Compound	Symmetry	Functional	Result
C16H17ClN4OS	P-1	r2SCAN+rVV10	S quadrupolar coupling magnitude 32.1 MHz; highest NQR transition frequency for S 17.9 MHz; principal EFG component V_zz at the Cl site 34.4 ×10²¹ V/m²; Cl quadrupolar asymmetry parameter η_Q 0.11; Cl quadrupolar coupling magnitude 68.0 MHz; highest NQR transition frequency for Cl 34.1 MHz
Ge2H4Mg3O9	P31m	r2SCAN+rVV10	Ge quadrupolar coupling magnitude 28.8 MHz; highest NQR transition frequency for Ge 4.81 MHz
Hf3Ni2Ru	P4/mmm	r2SCAN	Ru quadrupolar coupling magnitude 14.9 MHz; highest NQR transition frequency for Ru 4.48 MHz
Al3CrSc2	P6_3/mmc	r2SCAN	Cr quadrupolar coupling magnitude 3.07 MHz; highest NQR transition frequency for Cr 1.54 MHz; principal EFG component V_zz at the Al site -1.63 ×10²¹ V/m²; Al quadrupolar asymmetry parameter η_Q 0.27; Al quadrupolar coupling magnitude 5.78 MHz; highest NQR transition frequency for Al 1.71 MHz